Relaxed structures from a DFT study of the reaction Ge-Ge + NH3 → Ge-NH2 + H-Ge of one molecule with one Ge-Ge bond in amorphous GeSe

They can include metastable forms, forms that only their symmetry keeps from distorting, and reference structures, such as a clean host or a free molecule. Many lattices were held, and may come from another functional. Learned potentials proposed many of the starting structures, and made any amorphous part.

A cell of the film with the gas or its products, at a minimum along the reaction's path (52 Ge, 3 H, 1 N and 52 Se atoms), relaxed in r2SCAN+rVV10:
108
Lattice="14.0916 0.0484 0.2731 0.0524 14.2498 0.4409 0.2779 0.4466 14.1601" pbc="T T T"
Se 6.135 2.281 0.303
Se 13.714 0.733 0.404
Se 2.961 1.657 0.384
Se 10.645 6.442 0.405
Ge 3.393 6.902 0.63
Ge 0.859 6.533 0.676
Ge 0.806 2.62 0.855
Se 8.663 13.743 0.869
Ge 8.126 3.47 1.171
Se 2.143 10.898 1.266
Se 11.516 3.442 1.657
Ge 8.872 1.22 1.977
Ge 3.375 8.994 2.117
Ge 4.611 1.662 2.393
Ge 8.58 11.784 2.357
Se 3.705 5.319 2.596
Ge 6.102 6.462 2.632
Se 5.611 9.808 2.56
Se 4.573 13.431 2.679
Ge 13.266 6.636 2.824
Se 12.792 8.964 2.887
Ge 11.061 1.546 3.067
Se 0.819 13.228 3.148
Se 0.631 2.744 3.223
Se 8.951 7.993 3.269
Se 7.445 4.357 3.403
Ge 11.6 4.928 3.494
Ge 13.363 0.742 3.708
Ge 6.65 12.927 3.697
Se 7.42 0.888 3.926
Se 10.437 12.601 3.864
Ge 9.347 5.794 4.083
Se 2.374 8.549 4.361
Se 0.335 5.98 4.622
Ge 5.842 9.379 4.903
Ge 3.296 6.198 4.994
Se 5.825 6.871 5.092
Se 3.247 0.821 5.219
Ge 12.219 9 5.217
Ge 8.344 9.305 5.216
Se 10.429 2.133 5.288
Ge 10.392 10.705 5.339
Ge 1.447 13.369 5.439
Ge 12.891 4.003 5.456
Se 6.323 12.247 6.016
Ge 9.227 14.137 6.014
Se 13.518 0.321 6.057
Ge 3.681 9.721 6.108
Se 13.878 10.496 6.077
Ge 9.142 5.878 6.528
Ge 1.812 2.341 6.788
Ge 13.195 7.271 6.852
Ge 2.625 11.834 7.002
Ge 4.49 13.503 7.13
Se 11.471 5.393 7.17
Se 8.86 8.13 7.231
Se 10.541 11.672 7.492
Se 3.872 3.617 7.703
Se 7.457 0.723 7.793
Ge 7.688 4.175 7.758
Se 4.133 8.361 7.977
Ge 2.09 6.922 8.274
Ge 12.752 10.939 8.278
Se 1.673 0.607 8.625
Se 11.106 0.653 8.71
Ge 1.009 11.308 8.839
Se 13.667 3.798 9.162
Se 12.591 8.75 9.333
Ge 5.201 14.492 9.344
Ge 9.62 3.991 9.397
Ge 0.93 8.875 9.441
Se 6.625 5.747 9.452
Ge 8.871 0.594 9.621
Se 5.5 12.031 9.739
Ge 11.654 2.724 9.791
Ge 3.112 3.884 9.902
Ge 1.133 2.369 10.101
H 10.825 11.53 10.111
N 11.833 11.713 10.112
H 11.958 12.723 10.242
Ge 8.753 9.629 10.368
Se 10.351 5.993 10.487
Se 2.829 6.119 10.538
Ge 8.277 7.151 10.682
H 12.206 11.231 10.933
Se 8.516 2.543 11.142
Ge 1.011 12.127 11.24
Se 4.646 2.741 11.37
Ge 6.658 4.229 11.51
Se 8.926 12.996 11.552
Ge 6.704 12.105 11.729
Ge 1.252 9.675 11.801
Se 2.772 13.42 12.138
Ge 13.817 1.369 12.205
Se 11.746 2.483 12.152
Se 10.557 9.438 12.218
Se 7.055 9.814 12.158
Se 3.607 9.599 12.257
Ge 12.177 7.465 12.444
Se 13.188 13.354 12.351
Se 7.646 6.717 13.061
Ge 9.625 5.09 13.371
Se 0.836 4.905 13.53
Ge 3.698 11.702 13.461
Ge 4.429 4.112 13.632
Se 5.801 12.812 13.818
Se 13.983 8.814 13.897
Ge 9.005 8.726 14.094

A cell of the film with the gas or its products, at a minimum along the reaction's path (52 Ge, 3 H, 1 N and 52 Se atoms), relaxed in r2SCAN+rVV10:
108
Lattice="14.0916 0.0484 0.2731 0.0524 14.2498 0.4409 0.2779 0.4466 14.1601" pbc="T T T"
Se 6.127 2.226 0.296
Se 13.687 0.719 0.426
Se 2.95 1.643 0.411
Se 10.582 6.475 0.438
Ge 0.745 6.563 0.7
Ge 3.267 6.904 0.726
Ge 0.789 2.601 0.886
Se 8.72 13.712 0.886
Ge 8.076 3.435 1.199
Se 2.107 10.908 1.3
Se 11.558 3.426 1.671
Ge 8.904 1.2 1.992
Ge 3.253 8.99 2.201
Ge 4.613 1.631 2.41
Ge 8.586 11.747 2.363
Ge 5.945 6.371 2.65
Se 5.523 9.751 2.561
Se 3.531 5.304 2.674
Se 4.574 13.398 2.727
Ge 13.138 6.708 2.847
Se 12.786 9.072 3.031
Ge 11.087 1.537 3.099
Se 8.885 7.865 3.222
Se 0.641 2.727 3.253
Se 0.824 13.19 3.258
Se 7.314 4.273 3.424
Ge 11.528 4.919 3.507
Ge 6.675 12.899 3.702
Ge 13.387 0.731 3.788
Se 7.445 0.856 3.934
Se 10.405 12.533 3.942
Ge 9.24 5.677 4.083
Se 2.287 8.63 4.505
Se 0.273 5.976 4.578
Ge 5.795 9.269 4.873
Ge 3.121 6.215 5.081
Se 5.701 6.804 5.109
Ge 8.248 9.171 5.141
Se 3.312 0.895 5.238
Se 10.417 2.17 5.302
Ge 12.119 9.03 5.335
Ge 10.196 10.628 5.371
Ge 12.842 3.99 5.458
Ge 1.545 13.415 5.524
Se 6.434 12.247 6.036
Se 13.598 0.369 6.144
Ge 9.205 14.152 6.077
Ge 3.746 9.749 6.155
Se 13.514 10.749 6.419
Ge 9.09 5.789 6.528
Ge 1.857 2.398 6.836
Ge 13.195 7.239 6.846
Ge 2.837 11.881 7.043
Ge 4.634 13.576 7.104
Se 11.452 5.412 7.165
Se 8.72 8.031 7.189
Se 9.953 11.412 7.623
Se 7.516 0.751 7.801
Se 3.84 3.795 7.753
Ge 7.63 4.113 7.796
Se 4.136 8.42 8.059
Ge 2.044 7.056 8.295
Ge 12.084 10.634 8.322
H 14.283 12.385 8.422
Se 11.129 0.575 8.714
Se 1.846 0.69 8.693
Ge 5.163 0.362 8.895
Ge 1.238 11.471 8.876
Se 13.646 3.742 9.114
Ge 9.573 3.898 9.415
Se 12.47 8.525 9.374
Ge 0.801 9.031 9.375
Se 6.599 5.712 9.496
Ge 8.912 0.505 9.636
H 12.311 12.62 9.724
Ge 11.64 2.665 9.771
N 12.478 11.615 9.838
Se 5.406 12.149 9.787
Ge 3.045 4.018 9.948
Ge 1.133 2.42 10.144
Ge 8.764 9.575 10.35
Se 10.319 5.88 10.528
Se 2.718 6.247 10.582
H 11.843 11.284 10.574
Ge 8.273 7.098 10.698
Se 8.497 2.435 11.155
Ge 1.034 12.2 11.28
Se 4.581 2.841 11.404
Ge 6.68 4.187 11.541
Se 8.961 12.851 11.491
Ge 6.699 12.068 11.728
Ge 1.168 9.747 11.777
Se 11.739 2.504 12.14
Se 6.975 9.747 12.058
Ge 13.8 1.376 12.222
Se 10.546 9.486 12.21
Se 3.522 9.621 12.24
Se 13.146 13.422 12.174
Se 2.732 13.481 12.318
Ge 12.117 7.483 12.465
Se 7.621 6.682 13.078
Ge 9.608 5.074 13.424
Ge 3.686 11.688 13.5
Se 0.836 4.902 13.568
Ge 4.415 4.12 13.711
Se 13.921 8.836 13.868
Se 5.837 12.721 13.856
Ge 8.944 8.746 14.058

A cell of the film after the reaction (52 Ge, 3 H, 1 N and 52 Se atoms), relaxed in r2SCAN+rVV10:
108
Lattice="14.0916 0.0484 0.2731 0.0524 14.2498 0.4409 0.2779 0.4466 14.1601" pbc="T T T"
Se 6.065 2.188 0.328
Se 13.624 0.646 0.39
Se 2.891 1.597 0.392
Se 10.58 6.456 0.466
Ge 3.285 6.82 0.687
Ge 0.725 2.556 0.816
Ge 0.75 6.475 0.753
Se 8.661 13.656 0.903
Ge 8.055 3.399 1.175
Se 2.107 10.866 1.362
Se 11.441 3.4 1.675
Ge 8.814 1.154 1.996
Ge 3.292 8.927 2.157
Ge 4.529 1.608 2.422
Ge 8.527 11.705 2.4
Ge 5.939 6.328 2.625
Se 5.535 9.728 2.589
Se 3.555 5.226 2.676
Se 4.499 13.366 2.75
Ge 13.129 6.612 2.902
Se 12.669 8.948 2.974
Ge 10.992 1.501 3.085
Se 0.56 2.743 3.179
Se 0.792 13.211 3.187
Se 8.856 7.886 3.288
Se 7.327 4.255 3.408
Ge 11.49 4.863 3.534
Ge 13.318 0.736 3.68
Ge 6.601 12.86 3.719
Se 7.364 0.82 3.948
Se 10.344 12.518 3.971
Ge 9.218 5.685 4.106
Se 2.267 8.513 4.384
Se 0.185 5.977 4.733
Ge 5.739 9.275 4.919
Ge 3.195 6.162 5.084
Se 5.713 6.774 5.084
Ge 8.206 9.169 5.224
Se 3.25 0.806 5.26
Se 10.361 2.098 5.304
Ge 12.05 8.953 5.284
Ge 10.183 10.615 5.421
Ge 12.779 3.928 5.493
Ge 1.432 13.409 5.474
Se 13.508 0.419 6.041
Se 6.342 12.178 6.045
Ge 3.59 9.639 6.127
Se 13.696 10.558 6.131
Ge 9.141 14.101 6.086
Ge 9.009 5.768 6.548
Ge 1.799 2.335 6.823
Ge 13.044 7.208 6.912
Ge 2.635 11.818 6.975
Ge 4.513 13.445 7.138
Se 11.35 5.308 7.185
Se 8.727 8.017 7.249
Se 10.159 11.452 7.656
Se 7.432 0.743 7.843
Se 3.803 3.654 7.757
Ge 7.576 4.113 7.863
Se 3.965 8.105 7.876
Ge 12.443 10.897 8.084
H 13.419 13.069 8.296
Ge 1.822 6.855 8.38
Se 1.673 0.572 8.629
Se 11.045 0.565 8.739
N 13.315 12.263 8.915
Se 13.598 3.717 9.174
Ge 1.789 11.12 9.165
Ge 5.165 14.509 9.357
Ge 9.555 3.946 9.453
Se 6.584 5.75 9.534
Ge 0.844 8.892 9.559
Se 12.51 9.048 9.558
Ge 8.84 0.541 9.679
H 3.222 10.753 9.669
Ge 11.58 2.643 9.79
H 12.853 12.591 9.767
Se 5.561 12.093 9.858
Ge 3.019 3.854 9.957
Ge 1.064 2.292 10.124
Ge 8.808 9.65 10.436
Se 10.342 5.938 10.533
Se 2.685 6.079 10.6
Ge 8.283 7.146 10.727
Se 8.456 2.499 11.203
Ge 1.089 12.073 11.343
Se 4.595 2.722 11.387
Ge 6.61 4.212 11.563
Se 9.006 12.921 11.575
Ge 6.766 12.107 11.847
Ge 1.236 9.637 11.939
Se 11.67 2.351 12.148
Ge 13.719 1.207 12.171
Se 7.012 9.778 12.162
Se 13.122 13.185 12.189
Se 10.519 9.559 12.344
Se 2.745 13.42 12.35
Ge 12.085 7.546 12.531
Se 3.587 9.519 12.454
Se 7.625 6.686 13.092
Ge 9.613 5.075 13.415
Se 0.735 4.874 13.545
Ge 3.714 11.667 13.587
Ge 4.383 4.051 13.662
Se 13.924 8.792 13.993
Se 5.841 12.754 13.952
Ge 8.876 8.768 14.115

A cell of the film after the reaction (52 Ge, 3 H, 1 N and 52 Se atoms), relaxed in r2SCAN+rVV10:
108
Lattice="14.0916 0.0484 0.2731 0.0524 14.2498 0.4409 0.2779 0.4466 14.1601" pbc="T T T"
Se 2.85 1.544 0.345
Se 13.569 0.542 0.411
Se 6.019 2.239 0.387
Ge 0.682 2.451 0.826
Ge 0.795 6.373 0.786
Ge 3.324 6.76 0.801
Se 10.358 6.433 0.883
Se 8.602 13.711 0.932
Ge 8.001 3.438 1.27
Se 2.092 10.868 1.355
Se 11.403 3.393 1.754
Ge 8.759 1.186 2.052
Ge 3.278 8.924 2.218
Ge 4.45 1.583 2.419
Ge 8.464 11.734 2.399
Se 5.506 9.742 2.674
Se 4.446 13.352 2.733
Se 3.643 5.206 2.758
Ge 6.004 6.403 2.801
Ge 13.14 6.578 2.877
Se 12.673 8.925 2.903
Ge 10.938 1.495 3.165
Se 0.537 2.68 3.192
Se 0.754 13.216 3.193
Se 8.858 7.997 3.399
Se 7.386 4.324 3.54
Ge 11.507 4.865 3.604
Ge 6.538 12.887 3.747
Ge 13.263 0.7 3.756
Se 10.312 12.536 3.91
Se 7.249 0.874 3.953
Ge 9.279 5.786 4.188
Se 2.275 8.485 4.477
Se 0.263 5.913 4.663
Ge 5.733 9.35 5.027
Ge 3.213 6.145 5.134
Ge 12.078 9.05 5.219
Se 3.207 0.784 5.258
Se 5.723 6.837 5.269
Se 10.325 2.087 5.39
Ge 8.224 9.276 5.35
Ge 10.222 10.749 5.494
Ge 1.394 13.369 5.485
Ge 12.824 3.96 5.55
Se 13.78 10.606 5.924
Se 13.471 0.325 6.109
Se 6.226 12.22 6.08
Ge 9.041 14.137 6.108
Ge 3.554 9.748 6.167
Ge 9.085 5.884 6.636
Ge 1.779 2.274 6.836
Ge 13.106 7.31 6.772
Ge 2.503 11.829 7.1
Se 11.457 5.451 7.24
Ge 4.412 13.472 7.211
Se 8.691 8.115 7.373
Se 10.477 11.906 7.583
Se 3.874 3.484 7.759
Se 7.412 0.768 7.859
Ge 7.662 4.193 7.903
Ge 12.75 11.092 8.013
Ge 2.169 6.708 8.102
Se 3.836 8.522 8.188
Se 1.655 0.488 8.633
Se 11.088 0.578 8.752
Se 11.976 9.005 8.916
Ge 0.901 10.979 8.888
Ge 0.202 8.311 9.041
Se 13.666 3.677 9.225
Ge 5.14 14.498 9.398
Ge 9.615 3.964 9.505
Se 6.661 5.793 9.6
Ge 8.865 0.582 9.669
Ge 11.623 2.632 9.829
Se 5.463 12.054 9.808
Ge 3.081 3.747 9.95
Ge 1.097 2.196 10.169
H 13.158 6.439 10.328
Se 2.839 6.027 10.461
Ge 9.016 9.685 10.48
Se 10.383 5.921 10.631
Ge 8.362 7.204 10.796
N 13.631 7.193 10.848
H 0.384 6.682 10.948
H 1.549 8.688 10.907
Se 8.507 2.522 11.229
Ge 0.993 11.94 11.218
Se 4.68 2.743 11.435
Se 8.951 12.958 11.542
Ge 6.693 4.265 11.632
Ge 6.721 12.119 11.771
Ge 1.53 9.659 12.124
Se 13.047 13.067 12.132
Ge 13.719 1.063 12.179
Se 11.726 2.304 12.177
Se 7.168 9.858 12.16
Se 2.686 13.303 12.169
Se 10.828 9.356 12.273
Ge 12.32 7.266 12.531
Se 3.863 9.597 12.561
Se 7.669 6.793 13.156
Se 0.695 4.798 13.572
Ge 9.608 5.153 13.63
Ge 3.742 11.747 13.62
Ge 4.316 4.047 13.686
Se 14.059 8.685 13.94
Se 5.82 12.891 13.868
Ge 9.186 8.755 14.178

A cell of the film with the gas or its products, at a minimum along the reaction's path (52 Ge, 3 H, 1 N and 52 Se atoms), relaxed in r2SCAN+rVV10:
108
Lattice="14.0916 0.0484 0.2731 0.0524 14.2498 0.4409 0.2779 0.4466 14.1601" pbc="T T T"
Se 13.7 0.594 0.325
Se 2.979 1.513 0.31
Se 6.142 2.128 0.273
Se 10.59 6.407 0.422
Ge 0.83 6.409 0.646
Ge 3.369 6.777 0.649
Ge 0.825 2.507 0.693
Se 8.678 13.557 0.924
Ge 8.113 3.345 1.155
Se 2.14 10.791 1.312
Se 11.472 3.367 1.595
Ge 8.862 1.088 1.977
Ge 3.368 8.882 2.132
Ge 4.596 1.56 2.357
Ge 8.601 11.642 2.47
Se 3.651 5.208 2.628
Ge 6.036 6.346 2.629
Se 5.608 9.697 2.555
Se 4.598 13.322 2.717
Ge 13.208 6.553 2.781
Se 12.72 8.882 2.87
Ge 11.065 1.458 3.005
Se 0.651 2.747 3.038
Se 0.881 13.18 3.125
Se 8.91 7.895 3.269
Se 7.399 4.24 3.381
Ge 11.552 4.837 3.446
Ge 13.423 0.75 3.531
Ge 6.668 12.82 3.762
Se 7.474 0.764 3.979
Se 10.461 12.48 3.983
Ge 9.298 5.683 4.051
Se 2.356 8.47 4.371
Se 0.29 5.918 4.587
Ge 5.806 9.28 4.905
Ge 3.259 6.12 5.029
Se 5.779 6.769 5.093
Se 3.359 0.795 5.217
Se 10.46 2.051 5.234
Ge 12.136 8.851 5.201
Ge 8.308 9.187 5.235
Ge 12.859 3.903 5.389
Ge 1.504 13.423 5.41
Ge 10.351 10.591 5.484
Se 13.595 0.515 5.884
Ge 3.65 9.695 6.106
Se 6.324 12.138 6.073
Ge 9.3 14.054 6.073
Se 13.841 10.272 6.171
Ge 9.095 5.732 6.494
Ge 1.978 2.364 6.801
Ge 13.136 7.103 6.811
Ge 2.552 11.82 7.029
Se 11.428 5.208 7.12
Se 8.828 7.972 7.232
Ge 4.507 13.417 7.157
Se 7.462 0.678 7.739
Se 3.914 3.768 7.736
Se 10.512 11.416 7.716
Ge 7.627 4.074 7.772
Se 4.175 8.345 7.966
H 13.192 13.143 8.021
Ge 2.163 6.86 8.268
Ge 12.72 10.483 8.304
H 0.219 13.997 8.619
Se 11.009 0.553 8.703
Se 2.109 0.716 8.709
Ge 0.839 11.389 8.905
N 13.759 13.173 8.874
Se 13.652 3.591 9.051
Ge 5.226 14.475 9.337
Ge 9.577 3.903 9.393
Ge 0.968 8.773 9.42
Se 6.621 5.698 9.457
Se 12.68 8.384 9.493
Ge 8.799 0.515 9.618
H 13.123 13.2 9.684
Ge 11.603 2.618 9.752
Se 5.399 12.01 9.783
Ge 3.111 3.913 9.949
Ge 1.139 2.348 10.149
Ge 8.811 9.609 10.347
Se 10.347 5.884 10.485
Se 2.854 6.144 10.574
Ge 8.298 7.109 10.666
Se 8.477 2.459 11.149
Se 4.654 2.674 11.324
Ge 0.951 11.922 11.357
Ge 6.648 4.186 11.504
Se 8.909 12.874 11.479
Ge 6.679 12.031 11.731
Ge 1.301 9.483 11.803
Ge 13.739 1.167 12.123
Se 11.735 2.388 12.109
Se 7.038 9.733 12.098
Se 10.598 9.475 12.2
Se 13.023 13.163 12.191
Se 2.651 13.301 12.236
Se 3.64 9.502 12.322
Ge 12.123 7.439 12.449
Se 7.651 6.67 13.048
Se 0.825 4.815 13.418
Ge 9.613 5.032 13.377
Ge 3.693 11.611 13.511
Ge 4.463 3.987 13.604
Se 5.795 12.728 13.834
Se 13.991 8.71 13.893
Ge 8.999 8.714 14.048

A cell of the film after the reaction (52 Ge, 3 H, 1 N and 52 Se atoms), relaxed in r2SCAN+rVV10:
108
Lattice="14.0916 0.0484 0.2731 0.0524 14.2498 0.4409 0.2779 0.4466 14.1601" pbc="T T T"
Se 6.139 2.216 0.244
Se 13.681 0.632 0.324
Se 2.963 1.597 0.31
Se 10.617 6.457 0.42
Ge 0.818 6.459 0.699
Ge 3.354 6.796 0.71
Ge 0.794 2.533 0.755
Se 8.725 13.661 0.82
Ge 8.114 3.418 1.133
Se 2.178 10.816 1.322
Se 11.523 3.41 1.625
Ge 8.884 1.161 1.912
Ge 3.343 8.893 2.19
Ge 4.617 1.588 2.337
Ge 8.608 11.704 2.315
Se 5.593 9.704 2.555
Se 4.574 13.353 2.645
Se 3.621 5.219 2.677
Ge 6.013 6.346 2.652
Ge 13.222 6.639 2.86
Ge 11.051 1.508 3.028
Se 12.844 8.98 2.997
Se 0.631 2.703 3.119
Se 0.806 13.156 3.138
Se 8.925 7.893 3.214
Se 7.412 4.261 3.384
Ge 11.573 4.886 3.474
Ge 13.367 0.713 3.634
Ge 6.668 12.857 3.637
Se 7.413 0.831 3.841
Se 10.454 12.512 3.844
Ge 9.308 5.705 4.049
Se 2.349 8.527 4.463
Se 0.303 5.943 4.651
Ge 5.867 9.265 4.882
Se 3.3 0.833 5.147
Ge 3.224 6.147 5.071
Se 5.786 6.783 5.116
Se 10.421 2.096 5.246
Ge 8.354 9.21 5.157
Ge 12.26 9.007 5.34
Ge 10.357 10.641 5.346
Ge 12.853 3.934 5.427
Ge 1.498 13.387 5.4
Se 13.588 0.412 6.002
Se 6.396 12.221 5.976
Ge 9.191 14.092 5.975
Ge 3.76 9.707 6.108
Se 13.75 10.518 6.393
Ge 9.118 5.798 6.49
Ge 1.864 2.338 6.751
Ge 13.187 7.192 6.888
Ge 2.748 11.852 6.922
Se 11.447 5.308 7.131
Ge 4.586 13.526 7.054
Se 8.854 8.049 7.187
Se 10.159 11.566 7.522
Se 7.526 0.688 7.73
Se 3.873 3.68 7.678
Ge 7.678 4.114 7.749
H 13.737 12.705 7.916
Se 4.198 8.456 8.056
Ge 2.162 6.99 8.25
Se 11.16 0.495 8.645
Se 1.833 0.592 8.589
Ge 12.185 10.937 8.662
Ge 5.171 0.341 8.824
N 13.7 12.206 8.814
Ge 1.372 11.359 8.954
Se 13.681 3.68 9.081
Ge 9.64 3.887 9.347
Se 6.69 5.725 9.442
Ge 0.973 8.929 9.421
Se 12.662 8.717 9.521
H 13.474 12.902 9.544
Ge 8.933 0.47 9.558
Ge 11.666 2.587 9.687
Se 5.372 12.137 9.767
Ge 3.098 3.896 9.881
H 11.566 11.466 9.998
Ge 1.156 2.313 10.073
Ge 8.935 9.605 10.326
Se 10.433 5.848 10.484
Se 2.797 6.129 10.519
Ge 8.401 7.105 10.638
Se 8.54 2.418 11.08
Se 4.663 2.769 11.33
Ge 1.19 12.05 11.392
Se 8.983 12.823 11.416
Ge 6.74 4.177 11.47
Ge 6.731 12.033 11.668
Ge 1.344 9.592 11.835
Se 7.05 9.716 11.933
Se 13.196 13.213 12.04
Ge 13.8 1.215 12.107
Se 11.746 2.34 12.052
Se 10.611 9.535 12.273
Se 3.689 9.553 12.321
Ge 12.149 7.522 12.426
Se 2.793 13.42 12.405
Se 7.69 6.657 12.996
Ge 9.675 5.054 13.373
Se 0.792 4.86 13.493
Ge 4.435 4.074 13.615
Ge 3.808 11.631 13.568
Se 5.952 12.678 13.84
Se 14.021 8.757 13.886
Ge 8.997 8.695 14.056

A cell of the film with the gas or its products, at a minimum along the reaction's path (52 Ge, 3 H, 1 N and 52 Se atoms), relaxed in r2SCAN+rVV10:
108
Lattice="14.0916 0.0484 0.2731 0.0524 14.2498 0.4409 0.2779 0.4466 14.1601" pbc="T T T"
N 10.375 0.711 0.227
Se 13.771 0.595 0.379
H 11.347 1.023 0.355
Se 6.12 2.105 0.418
Se 2.975 1.537 0.523
Se 10.607 6.35 0.511
Ge 3.349 6.813 0.736
Ge 0.821 6.435 0.816
Ge 0.815 2.499 0.938
Ge 8.148 3.263 1.26
Se 8.085 13.258 1.272
Se 2.081 10.789 1.436
Ge 8.984 0.939 1.864
Se 11.379 3.319 1.865
Ge 3.35 8.891 2.232
Ge 4.632 1.496 2.562
Se 5.607 9.664 2.643
Se 3.681 5.226 2.699
Ge 6.084 6.329 2.706
Se 4.545 13.264 2.946
Ge 13.231 6.542 2.979
Ge 8.35 11.516 2.958
Se 12.714 8.865 3.055
Ge 10.961 1.402 3.305
Se 0.573 2.675 3.298
Se 0.785 13.179 3.276
Se 8.971 7.945 3.422
Se 7.475 4.225 3.473
Ge 11.557 4.845 3.651
Ge 13.318 0.677 3.858
Se 10.385 12.479 4.107
Ge 6.579 12.888 4.124
Se 7.342 0.842 4.182
Ge 9.314 5.725 4.196
Se 2.375 8.443 4.482
Se 0.286 5.908 4.798
Ge 5.835 9.223 4.986
Ge 3.294 6.095 5.111
Se 5.827 6.738 5.181
Se 3.317 0.744 5.33
Ge 12.148 8.899 5.384
Ge 8.328 9.244 5.378
Se 10.345 2.055 5.484
Ge 1.488 13.352 5.549
Ge 12.843 3.909 5.591
Ge 10.381 10.661 5.659
Se 13.9 10.403 6.123
Se 13.561 0.285 6.206
Ge 3.704 9.655 6.207
Ge 9.035 14.113 6.28
Se 6.272 12.113 6.392
Ge 9.077 5.784 6.635
Ge 1.859 2.28 6.849
Ge 13.142 7.181 7.011
Ge 2.622 11.773 7.111
Se 11.419 5.323 7.269
Ge 4.466 13.439 7.348
Se 8.792 8.017 7.384
Se 3.902 3.585 7.806
Ge 7.632 4.089 7.889
Se 10.65 11.626 7.851
Se 7.39 0.753 7.987
Se 4.123 8.293 8.085
Ge 12.907 10.859 8.23
Ge 2.062 6.871 8.391
Se 1.782 0.519 8.671
Se 11.093 0.536 8.894
Se 13.747 3.641 9.009
Ge 1.044 11.26 8.99
Ge 9.605 3.941 9.486
Se 12.55 8.836 9.488
Ge 5.085 14.506 9.54
Se 6.61 5.674 9.604
Ge 0.884 8.815 9.57
Ge 11.684 2.699 9.729
Ge 8.852 0.531 9.773
Ge 3.122 3.828 10
Se 5.349 12.046 9.973
Ge 1.161 2.278 10.112
Ge 8.773 9.644 10.509
Se 10.341 5.945 10.573
Se 2.791 6.052 10.651
Ge 8.269 7.126 10.784
Se 8.576 2.485 11.278
Ge 0.85 12.051 11.38
Se 4.646 2.696 11.495
Ge 6.678 4.166 11.665
Se 8.876 12.922 11.686
Ge 1.14 9.593 11.93
Ge 6.634 12.066 11.915
Se 12.015 2.836 12.08
Se 12.961 13.356 12.123
Ge 13.796 1.292 12.17
Se 10.564 9.468 12.35
Se 7.014 9.766 12.277
Se 2.566 13.353 12.344
Se 3.499 9.548 12.361
Ge 12.114 7.432 12.56
Se 7.627 6.667 13.174
H 10.313 1.591 13.523
Ge 9.564 5.019 13.468
Ge 3.57 11.618 13.592
Se 0.787 4.81 13.665
Ge 4.453 3.996 13.803
Se 13.926 8.711 14.049
Se 5.66 12.703 14.001
Ge 8.993 8.68 14.197
H 10.721 14.398 14.655

A cell of the film with the gas or its products, at a minimum along the reaction's path (52 Ge, 3 H, 1 N and 52 Se atoms), relaxed in r2SCAN+rVV10:
108
Lattice="14.0916 0.0484 0.2731 0.0524 14.2498 0.4409 0.2779 0.4466 14.1601" pbc="T T T"
Se 6.078 2.266 0.339
Se 13.738 0.589 0.455
Se 2.979 1.564 0.479
Ge 0.831 6.388 0.704
Ge 3.354 6.846 0.673
Se 7.99 13.192 0.823
H 11.248 1.095 0.892
Ge 0.821 2.492 0.917
H 10.675 13.829 1.021
N 10.543 0.414 1.158
Ge 8.184 3.335 1.164
Ge 8.786 0.89 1.404
Se 2.007 10.811 1.461
Se 11.17 3.214 2.114
Ge 3.271 8.895 2.214
Ge 4.68 1.572 2.5
Ge 8.304 11.425 2.496
Se 3.737 5.266 2.642
Se 5.542 9.65 2.592
Ge 6.143 6.375 2.671
Ge 13.296 6.533 2.908
Se 12.737 8.837 2.937
Se 4.599 13.338 2.865
Se 0.762 2.916 3.264
Se 8.952 7.966 3.347
Se 0.751 13.373 3.327
Se 7.546 4.263 3.44
Se 10.468 12.141 3.512
H 10.483 0.221 3.656
Ge 11.592 4.926 3.688
Se 7.629 0.829 3.751
Ge 11.185 1.572 3.85
Ge 6.697 12.868 3.88
Ge 13.545 0.994 4.1
Ge 9.349 5.783 4.192
Se 2.384 8.422 4.489
Se 0.319 5.982 4.765
Ge 5.841 9.252 4.937
Ge 3.341 6.076 5.061
Se 5.86 6.767 5.149
Se 3.395 0.819 5.306
Ge 12.145 8.943 5.258
Ge 8.333 9.275 5.301
Ge 10.372 10.69 5.356
Ge 1.599 13.391 5.55
Ge 12.878 4.061 5.661
Se 10.239 2.402 5.841
Se 13.905 10.481 5.944
Ge 3.716 9.647 6.181
Se 6.397 12.226 6.217
Ge 9.087 14.388 6.326
Se 13.796 0.376 6.389
Ge 9.169 5.863 6.634
Ge 1.954 2.277 6.917
Ge 13.206 7.358 6.947
Ge 2.694 11.772 7.071
Se 11.524 5.489 7.322
Se 8.791 8.102 7.331
Ge 4.555 13.444 7.253
Se 10.673 11.786 7.505
Se 7.373 0.869 7.756
Ge 7.671 4.151 7.769
Se 3.95 3.649 7.867
Ge 12.89 10.967 8.024
Se 4.091 8.297 8.072
Ge 2.026 6.875 8.326
Se 1.997 0.526 8.794
Se 11.053 0.371 8.912
Ge 1.012 11.293 8.89
Se 13.663 3.462 9.078
Se 12.455 8.964 9.319
Ge 9.584 3.853 9.417
Ge 0.793 8.844 9.441
Se 6.617 5.692 9.509
Ge 4.876 14.515 9.5
Ge 8.76 0.48 9.591
Ge 11.599 2.526 9.799
Se 5.027 12.034 9.905
Ge 3.056 3.903 10.017
Ge 1.146 2.269 10.219
Ge 8.829 9.633 10.447
Se 10.343 5.844 10.543
Se 2.711 6.125 10.638
Ge 8.294 7.108 10.693
Se 8.461 2.394 11.137
Ge 0.783 12.022 11.318
Se 8.68 12.807 11.405
Se 4.585 2.774 11.495
Ge 6.675 4.164 11.56
Ge 1.054 9.568 11.821
Ge 6.452 11.974 11.768
Se 6.966 9.697 12.113
Ge 13.733 1.222 12.247
Se 11.76 2.506 12.18
Se 12.916 13.297 12.15
Se 10.583 9.441 12.322
Se 3.388 9.491 12.34
Ge 12.13 7.397 12.439
Se 2.458 13.31 12.363
Se 7.609 6.631 13.065
Ge 9.524 4.953 13.279
Se 0.658 4.756 13.619
Ge 3.455 11.556 13.576
Ge 4.351 4.075 13.766
Se 5.571 12.586 13.915
Se 13.889 8.653 13.959
Ge 9.052 8.552 14.153
Se 10.911 6.641 14.526
